Calculated properties

Compound  Symmetry  Functional  K$_0$ [GPa]
K$_2$Cd$_2$F$_4$BrCl  I4mm  PBEsol  31
In$_2$GeSTe$_2$  P3m1  SevenNet-0 (machine-learned potential)  29
SrMgAg2  R-3m  MACE-MPA-0 (machine-learned potential)  29
SrSn$_2$Se$_3$  P$\bar{3}$m1  PET-OMAD-S (machine-learned potential)  48
Y$_3$LuGa$_4$  Cm  PBEsol  75
CoPdPt$_2$Ni$_4$Ge$_2$Si$_2$  I4mm  PBEsol  214
Cd$_3$Al$_3$Bi$_3$SeS$_2$  Cm  PET-OMat-S (machine-learned potential)  39
PbGaAlO$_4$  P4/nbm  PBEsol  75
YPdAs  P$\bar{6}$m2  PET-OMat-S (machine-learned potential)  95
La$_2$GaSe  R$\bar{3}$m  PBEsol  62
Zr$_2$Pt$_2$GaP  I$\bar{4}$2d  PBEsol  157
ZnAlPO  Pca2$_1$  PBEsol  96
Sc$_2$GeSnO$_6$  R3  PBEsol  155
Hf$_2$PdAu  Fm$\bar{3}$m  HSE06  155
FrScS$_2$  P6$_3$/mmc  HSE06  49
Nb$_3$W$_2$V  P4/mmm  SevenNet-0 (machine-learned potential)  226